Calculated properties

| Compound | Space group | Functional | Magnetization M [μ_B/atom] |
|---|---|---|---|
| CsCu₂Sb | P42₁2 | vdW-DF3-opt2 | 0.00 |
| HgRhSiO₄(OH) | Pnma | DFT (PBEsol) | 0.00 |
| NaLiSr₄Co₁₆Al₁₂Si₄ | P4mm | r2SCAN meta-GGA | 0.00 |
| Ca₁₆NiS₁₅ | Im-3m | r2SCAN meta-GGA | 0.00 |